Calculated properties

At the G0W0@ωB97X-D3(BJ)//ωB97X-D3(BJ) level, gaseous Ta(NtBu)H (name: (tert-butylimido)hydridotantalum) (remark: not checked against measurements; a ground state's spin is unsure; spin-contaminated; lacks the spin-orbit correction) shows an ionization energy of occupied level 13, counted from the highest, degenerate levels grouped of 26.6 eV.